Computed values

## Co₂PdPt (Cmmm)
hybrid DFT (HSE06) results
calculated band gap: 0.00 eV

## K₂Zn₃AlF₁₂ (R3̄m)
hybrid DFT (HSE06) results
sizes of the largest moments within atomic spheres (Zn): 0.12 μB
sizes of the largest moments within atomic spheres (F): 0.11 μB

## Zr₂Te₃ (C2/m)
r2SCAN+rVV10 results
shear modulus: 34.7 GPa
Young's modulus: 86.1 GPa
Poisson ratio: 0.24
density: 6.67 g/cm³
hydrostatic bulk modulus: 55.5 GPa
universal anisotropy index: 0.98

## Sr2PdSn2 (C2/m)
DFT (r2SCAN) results
plasma frequency: 2.96 eV
rms Fermi velocity: 4.59 ×10⁵ m/s
resistivity times mean free path: 27.6 ×10⁻¹⁶ Ω m²
lowest plasma frequency: 2.21 eV
highest plasma frequency: 3.70 eV
resistivity times mean free path along best axis: 18.2 ×10⁻¹⁶ Ω m²

## Ba₂TmCu₃O₆ (P4/mmm)
r2SCAN+U results
volume: 14.5 Å³/atom

## CoFe₂PaO₆ (Pc)
r2SCAN+U results
energy above hull: 97 meV/atom
density: 7.36 g/cm³
formation energy with spin-orbit coupling: -2.285 eV/atom

## Cs₄SbBr (C2/c)
r2SCAN+rVV10 results
electrons per atom (filled shells, Br 4p): 5.8
band centre from the valence band top (filled shells, Br 4p): -4.13 eV

## C₄H₁₀AuO₂PSe₂ (Iba2)
r2SCAN+rVV10 results
elastic constant (C44): 8.5 GPa
elastic constant (C55): 6.3 GPa
elastic constant (C66): 6.9 GPa

## KFe₂(HSeO₃)(SeO₃)₃ (P2)
hybrid DFT (HSE06) results
calculated least direct gap: 3.45 eV

## Ag₂CdSnS₄ (Pc)
r2SCAN+rVV10 results
bulk over shear modulus: 4.69
longitudinal sound speed: 3.93 km/s
transverse sound speed: 1.60 km/s
mean sound speed: 1.81 km/s
Debye temperature: 186 K
minimum lattice thermal conductivity: 0.47 W/(m K)

## Ba₃Pd₇In₂ (R3̄m)
DFT (r2SCAN) results
nearest neighbours (Pd–In): 2.71 Å
nearest neighbours (Pd–Pd): 2.82 Å
nearest neighbours (Ba–Pd): 3.32 Å
nearest neighbours (Ba–In): 3.38 Å

## C₁₅H₈F₂O (Pmn2₁)
r2SCAN+rVV10 results
volume: 10.5 Å³/atom

## LaLu3S6 (P21/m)
DFT (r2SCAN) results
electrons per atom (filled shells, S 3p): 4.7
band centre from the valence band top (filled shells, S 3p): -2.33 eV

## SrIrTeO₆ (P3̄1c)
hybrid DFT (HSE06) results
calculated band gap: 1.77 eV

## LiGeSbSe₃ (P3m1), Mössbauer hyperfine parameters of 121Sb
DFT (r2SCAN) results
isomer shift against InSb (Sb): -8.02 mm/s
quadrupole coupling (Sb): -0.77 mm/s
field gradient Vzz (Sb): 1.75 ×10²¹ V/m²
field gradient's asymmetry (Sb): 0.00

## Mn₂ZrTaO₈ (Cmmm)
r2SCAN+U results
shear modulus: 95.5 GPa
Young's modulus: 247 GPa
Poisson ratio: 0.29
density: 6.35 g/cm³
hydrostatic bulk modulus: 194 GPa
universal anisotropy index: 1.8

## V₂Pd₈Si (Immm)
DFT (r2SCAN) results
mean Bader basin volume (V): 10.2 Å³
mean Bader basin volume (Pd): 16.7 Å³
mean Bader basin volume (Si): 9.2 Å³

## Mg2Co5Ge4 (Fmmm)
DFT (r2SCAN) results
nearest neighbours (Co–Ge): 2.29 Å
nearest neighbours (Mg–Ge): 2.93 Å

## Na₅IrO₆ (C2/m)
DFT (r2SCAN) results
plasma frequency: 1.12 eV
rms Fermi velocity: 1.18 ×10⁵ m/s
resistivity times mean free path: 49.1 ×10⁻¹⁶ Ω m²
lowest plasma frequency: 0.87 eV
highest plasma frequency: 1.40 eV
resistivity times mean free path along best axis: 33.4 ×10⁻¹⁶ Ω m²

## La2PtZn4Ga3 (P-4m2)
DFT (r2SCAN) results
formation energy: -0.62 eV/atom

## Gd2Co12P7 (P-6)
DFT (r2SCAN) results
mean Bader basin volume (Gd): 14.6 Å³
mean Bader basin volume (Co): 10.4 Å³
mean Bader basin volume (P): 13.9 Å³

## CoPO₄ (Pc)
r2SCAN+U results
mean Bader charge (Co): 1.80 e
mean Bader charge (P): 3.90 e
mean Bader charge (O): -1.42 e

## GdRhIn₂ (Cmcm)
DFT (r2SCAN) results
mean Bader basin volume (Gd): 19.0 Å³
mean Bader basin volume (Rh): 23.0 Å³
mean Bader basin volume (In): 22.8 Å³

## CaY₅As₆ (C2/m)
r2SCAN+rVV10 results
formation energy: -1.71 eV/atom

## TlAsO3 (P-31c)
hybrid DFT (HSE06) results
calculated band gap: 2.95 eV

## RaNiH4 (Cmcm)
hybrid DFT (HSE06) results
calculated band gap: 0.25 eV

## ScNi₄Cu₈ (I4/mmm)
DFT (r2SCAN) results
unscreened plasma energy of free electrons: 4.03 eV
plasmonic quality −ε1/ε2 at 633 nm: 0.25
sunlight absorbed by an opaque piece: 34 %
daylight through a 10 nm film: 21 %
width of hyperbolic range: 0.00 eV
mean interband ε2 from 800 to 2500 nm: 45

## BaZn₂GaGe (I4mm)
DFT (r2SCAN) results
states at the Fermi level: 0.33 per eV per atom

## La₆MgAg (I4/mmm)
DFT (r2SCAN) results
states at the Fermi level: 0.93 per eV per atom

## K₃PaSe₄ (Cmmm)
r2SCAN+rVV10 results
hole mass (along c): 1.2 m_e
hole mass (along a): 1.4 m_e
hole mass (along b): 1.8 m_e

## Pd₂In₃ (P3̄m1)
DFT (r2SCAN) results
shear modulus: 43.8 GPa
Young's modulus: 115 GPa
Poisson ratio: 0.32
density: 9.27 g/cm³
hydrostatic bulk modulus: 106 GPa
universal anisotropy index: 0.17

## Ti₄IrS₈ (C2/m)
DFT (r2SCAN) results
resistivity times mean free path along worst axis: 39.8 ×10⁻¹⁶ Ω m²